Si2IBr4 (P-1)
functional: r²SCAN+D4
magnetic moment: 0.00 μB/atom

Hg3Re2O8S2 (C2/c)
functional: DFT-HSE06
magnetic moment: 0.00 μB/atom

Na5Y2Te4Cl3 (P3m1)
functional: DFT-r2SCAN
magnetic moment: 0.00 μB/atom

Y2Fe2Co15 (R-3m)
functional: DFT-r2SCAN
magnetic moment: 1.60 μB/atom